First-principles data

Sn₄S₇Se (No. 156) was studied in r2SCAN+D3(BJ), where its orientationally averaged effective hole mass (harmonic average) equals 0.574 m_0.
W₄S₇Se (No. 156) (under +3.6% shear between [11̄00] and [0001]) was studied in GFN1-xTB (tight binding), where its orientationally averaged effective hole mass (harmonic average) equals 0.753 m_0, its strain energy per atom equals 0.871 meV atom⁻¹ and its tangential stress equals 0.419 GPa.